Crystal & Symmetry & Functional & Formation energy per atom [eV per atom] \\
\hline
Na2Cu2F7 & Imma & r²SCAN & -2.3 \\
ScMgAu4Al2 & R-3m & r²SCAN & -0.6 \\
B$_{4}$TaTi & P6/mmm, hexagonal & r²SCAN & -0.9 \\
In$_{4}$LaRh$_{2}$Sr & Amm2, orthorhombic & r²SCAN & -0.7 \\
CrNb$_{2}$S$_{6}$ & C2/m, monoclinic & r2SCAN+rVV10 & -1.1 \\
GaIn$_{3}$Mg$_{12}$ & P4/mmm, tetragonal & r²SCAN & -0.1 \\
Mg$_{5}$Rh$_{6}$Sn & Cmmm, orthorhombic & r²SCAN & -0.6 \\
O$_{5}$PSnV & P$\bar{1}$, triclinic & r2SCAN+U & -2.3 \\
VWPt6 & P-6m2 & r²SCAN & -0.4 \\
AsPS$_{4}$ & P$\bar{1}$, triclinic & r2SCAN+rVV10 & -0.2 \\
GaNiV$_{4}$ & Cmmm, orthorhombic & r²SCAN & -0.2 \\
CuPd$_{6}$SiSr$_{2}$ & C2/m, monoclinic & r²SCAN & -0.5 \\
Br$_{2}$IPb & C2/m, monoclinic & r2SCAN+rVV10 & -0.7 \\
AlCaIrSi$_{2}$ & I$\bar{4}$m2, tetragonal & r²SCAN & -0.7 \\
AlSe$_{2}$Y$_{4}$ & Cmcm, orthorhombic & r2SCAN+rVV10 & -1.3 \\
La3CoAl3Si2 & P-62m & r²SCAN & -0.6 \\